Simulation summary

- Y6ZnSe5 (space group C2/m), neutral Se vacancy (site 3 of 3), 36-atom cell, from the pure elements: r2SCAN meta-GGA formation energy 4.7 eV
- HfTa2WC4 (space group Cm): r2SCAN+SOC calculated band gap 0.0 eV
- kyanite (Al2SiO5) (space group P-1), Cu substituting for Si (site 2 of 2), 1 in 8: HSE06 hybrid DFT lattice constant a 5.580 Å, lattice constant b 7.153 Å, lattice constant c 7.877 Å, mean distance from the doped site to its 4 nearest neighbours 1.796 Å, change in volume per atom 0.957 %
- As2S2Se (space group P21/c), sheet, 2 layers: HISS calculated smallest direct gap 2.945 eV, hole mass (harmonic mean over directions) 2.295 m_e
- CoPd$_3$Ni$_4$ (space group C2/m): HSE06 hybrid DFT largest spin moment on one atom 2.341 μB
- ordered Sc$_2$Te$_{0.5}$Se$_{0.5}$ (space group Cmcm): r2SCAN meta-GGA density 5.062 g/cm³, mean distance to the nearest neighbour 2.852 Å, lattice constant a 5.657 Å, lattice constant b 15.79 Å, lattice constant c 5.677 Å, mean distance from Te to its 9 nearest neighbours 2.934 Å
- Cs2LiIrBr6 (space group P-3m1), (11-20) surface, 14.9 Å film: TASK ionization potential 5.4 eV
- BiGaO$_3$ (space group Pnma), (100) surface, 8.4 Å film: DFT (PBEsol) electron affinity 3.4 eV
- Li2Ta3N5 (space group C2/m), Nb substituting for Ta (site 2 of 3), 5.56% Nb: MS-B86bl density of states within about 0.4 eV of the Fermi level 0.136 states/eV per atom
- HfZr2Ga2 (space group P4/mbm), (101) surface, 11.5 Å film: MS-PBEl calculated band gap 0.0 eV
- Ag$_2$ZnF$_5$ (space group Cc): DFT (PBEsol) density of states within about 0.4 eV of the Fermi level 0.440 states/eV per atom
- beta-FeB$_4$O$_7$, germanium substituting for boron (Ge$_{B}$) (site 2 of 2), 1 in 16: DFT (PBEsol) (remark: doubtful: the cell isn't fully relaxed) density of states within about 0.4 eV of the Fermi level 0.245 states/eV per atom, spin polarisation near the Fermi level -100 %, net spin moment of the cell 15 μB, largest spin moment on one atom 3.297 μB